Computed values

Q: What does r²SCAN give for Ca3Sc4O9 (space group R3, no. 146)?
A: The formation energy is -3.57 eV/atom.

Task: estimate the r²SCAN result for Ti2Mo2MnAlSi2 (space group I4/m, no. 87).
Answer: formation energy -0.49 eV/atom

Task: estimate the r²SCAN result for dicobalt phosphide (space group Pnma, no. 62).
Answer: formation energy -0.41 eV/atom
In experiments on it, the formation enthalpy is -45 kcal/mol (298 K).

Task: estimate the r2SCAN+rVV10 result for RbY21Ni14Si14Cl14 (space group P-6).
Answer: formation energy -1.42 eV/atom